Computed values

compound, space group, case, functional, ε(0/-) − E_v [eV], E_c − ε(0/-) [eV]
hexagonal ordered W₀.₅Mo₀.₅S₂, "P6̄m2, No. 187", "S vacancy (V(S)), 2g site at (0, 0, 0.38)", DD-RSH-CAM, 0.91, 0.52